r2SCAN gives the (100) surface of Y2PdAu [P21/m] (ending in 2 Y over PdAu) a surface energy of 1.05 J/m².
r2SCAN predicts that a (110)-oriented Ni4GdP2 surface [P42/mnm, #136] (top layer Gd2P2, then 2 Ni) has a work function of 2.84 eV.
r2SCAN predicts that the (101) surface of CoIr3 [I4/mmm] (ending in half a plane of Co over Ir) has a moment within spheres of topmost atoms (Co) of 2.20 μB.
r2SCAN+U predicts that a (100)-oriented brownmillerite-type GaFeCa2O5 surface (top layer 2 O, then O, from the bulk band edges) has an electron affinity of 3.30 eV.
r2SCAN predicts that a (010)-oriented tungsten trioxide surface [Pbcn, #60] (top layer O, then WO, from the bulk band edges) has an ionization energy of 8.32 eV.
r2SCAN with HSE06 band edges gives an aluminum-for-magnesium substitution in MgK2H4 [I4/mmm, #139] (in equilibrium with the phases into which the crystal would decompose) a formation energy with Fermi level at valence band top (charge +1) of -2.13 eV and a formation energy with Fermi level at valence band top (charge 0) of 2.01 eV.
r2SCAN+U gives a substitutionally disordered alloy of Ni0.5Fe0.5MoO4 [P2/c, #13] (remark: The cell didn't keep the structure that is given, since the atoms of one kind of site moved 0.09 Å together, so its values are those of a distorted form) a mixing energy of 0.1 meV/atom, an interaction parameter of 0.001 eV per shared site, a net spin moment of 0.00 μB/atom, a density of 5.52 g/cm³ and a volume above Vegard's law of 0.1 %.
HSE06 gives a boron-for-gallium substitution in gallium nitride a transition level above valence band (+1/0) of 0.04 eV and a transition level below conduction band (+1/0) of 3.15 eV.
HSE06 predicts that the (100) surface of matlockite-type BaClF [P4/nmm] (ending in BaClF over BaClF, from the bulk band edges) has an electron affinity of 0.21 eV.
r2SCAN predicts that a (111)-oriented Rh3PrC surface [Pm-3m, #221] (top layer PrRh3, then C) has a work function of 3.89 eV.
r2SCAN predicts that Ge on Si's site next to interstitial F in diamond cubic Si [Fd-3m] has a transition level above valence band (+1/-1) of 0.51 eV.
r2SCAN+rVV10 with HSE06 band edges gives Cs2Te2 [Pbam, #55] a p type limit above valence band of -0.74 eV.